DFT results

cyclo-[CH<sub>2</sub>CH<sub>2</sub>CH<sub>2</sub>CH<sub>2</sub>CH<sub>2</sub>] on Al-terminated NiAl(100) by RPBE//rev-vdW-DF2 (remark: the same calculation in rev-vdW-DF2 missed its lab check) => adsorption energy (negative if bound) 0.18 eV, formation energy (against CH4(g) and H2(g)) 4.29 eV
amorphous Ga-Zn oxide (Ga:Zn = 1:2), Zn atom (bonded to 4 O at 1.91 to 2.11 Å) (the lower in coupling of 2 such), defect-free, quenched sample 5 by LAK on r2SCAN geometries (remark: such values missed their lab check; a learned potential made the glass) => quadrupole coupling C_Q of ⁶⁷Zn -18.7 MHz